At the optB88-vdW//rev-vdW-DF2 level, adsorbed Al(CH3)2F on Al-terminated NiAl(100) (remark: the same calculation in rev-vdW-DF2 missed its lab check on binding energies; some starts fell apart, so it may be short-lived) shows a ΔG_ads (harmonic approximation, 200 °C, 10 Pa) of -0.62 eV, a ΔG_ads (harmonic approximation, 300 °C, 10 Pa) of -0.36 eV and a ΔG_ads (harmonic approximation, 400 °C, 10 Pa) of -0.10 eV.

At the r2SCAN+rVV10//rev-vdW-DF2 level, H2O adsorbed on Al-terminated D023-ZrAl3(110) (remark: the same calculation in rev-vdW-DF2 missed its lab check on binding energies) shows a ΔG_ads (harmonic approximation, 200 °C, 10 Pa) of 0.40 eV, a ΔG_ads (harmonic approximation, 300 °C, 10 Pa) of 0.62 eV and a ΔG_ads (harmonic approximation, 400 °C, 10 Pa) of 0.83 eV.